* CuAl2-type Ta2Ni in I4/mcm: r2SCAN rms electron speed at EF 0.34 ×10⁶ m/s, D(EF) including both spins 0.83 per eV per atom, λ 0.55, transport electron-phonon coupling constant 0.55, λtr-weighted median phonon energy 14 meV, energy below which phonons contribute half of the electrical resistivity at 77 K 13 meV
* C40 TaSi2 in P6222: PBEsol + SOC rms electron speed at EF 0.43 ×10⁶ m/s, electron–phonon coupling-weighted log-average phonon energy ħω_log 24 meV, Allen–Dynes root-mean-square phonon frequency ω2 29 meV, λ⟨ω²⟩ 350 meV², phonon energy at which the cumulative electron-phonon coupling λ(ω) reaches half its total 20 meV, energy of the highest-frequency phonon mode 52 meV
* Sr-Hg-In compound SrHg2In2 in I4/mmm: PBEsol + SOC rms electron speed at EF 0.87 ×10⁶ m/s, electron–phonon coupling-weighted log-average phonon energy ħω_log 6.5 meV, Allen–Dynes root-mean-square phonon frequency ω2 8.8 meV, λ⟨ω²⟩ 38 meV², phonon energy at which the cumulative electron-phonon coupling λ(ω) reaches half its total 6.0 meV, energy of the highest-frequency phonon mode 19 meV
* Nb3Sb in Pm-3n: r2SCAN rms electron speed at EF 0.36 ×10⁶ m/s, electron–phonon coupling-weighted log-average phonon energy ħω_log 20 meV, Allen–Dynes root-mean-square phonon frequency ω2 22 meV, λ⟨ω²⟩ 160 meV², phonon energy at which the cumulative electron-phonon coupling λ(ω) reaches half its total 21 meV, energy of the highest-frequency phonon mode 31 meV
* Cu3Au-type Zr3In: r2SCAN rms electron speed at EF 0.43 ×10⁶ m/s, electron–phonon coupling-weighted log-average phonon energy ħω_log 14 meV, Allen–Dynes root-mean-square phonon frequency ω2 16 meV, λ⟨ω²⟩ 110 meV², phonon energy at which the cumulative electron-phonon coupling λ(ω) reaches half its total 16 meV, energy of the highest-frequency phonon mode 24 meV
* Sc6SiS5 in C2/m: r2SCAN rms electron speed at EF 0.58 ×10⁶ m/s, electron–phonon coupling-weighted log-average phonon energy ħω_log 23 meV, Allen–Dynes root-mean-square phonon frequency ω2 26 meV, λ⟨ω²⟩ 260 meV², phonon energy at which the cumulative electron-phonon coupling λ(ω) reaches half its total 22 meV, energy of the highest-frequency phonon mode 48 meV
* Sr2Sn2AsP in P4mm: PBEsol + SOC rms electron speed at EF 0.79 ×10⁶ m/s, electron–phonon coupling-weighted log-average phonon energy ħω_log 8.8 meV, Allen–Dynes root-mean-square phonon frequency ω2 12 meV, λ⟨ω²⟩ 66 meV², phonon energy at which the cumulative electron-phonon coupling λ(ω) reaches half its total 8.5 meV, energy of the highest-frequency phonon mode 41 meV
* HfI3 (hafnium triiodide) in P63/mcm: PBEsol + SOC rms electron speed at EF 0.38 ×10⁶ m/s, electron–phonon coupling-weighted log-average phonon energy ħω_log 6.4 meV, Allen–Dynes root-mean-square phonon frequency ω2 8.0 meV, λ⟨ω²⟩ 28 meV², phonon energy at which the cumulative electron-phonon coupling λ(ω) reaches half its total 6.6 meV, energy of the highest-frequency phonon mode 22 meV